DFT results

With r2SCAN meta-GGA, we obtain for H|Ge1Si1|Cl at −1% strain with 15×10¹² holes per cm² a Stark shift of the band gap of 42 meV.

Calculations on Br–Ge2Si4–CH3 with a sheet electron concentration of 1.2×10¹³ cm⁻² with LDA (charged gate) yield a Stark shift of the band gap of 185 meV and a capacitive equivalent oxide thickness (CET) of 1.58 nm.

Calculations on F|Si3|CH3 at −2.2% strain with 16.5×10¹² holes per cm² with r2SCAN meta-GGA yield a Stark shift of the band gap of 20 meV.

Calculations on H|Ge2|CN with 14.5×10¹² holes per cm² with LDA (rigid bands) yield a Stark shift of the band gap of -28 meV.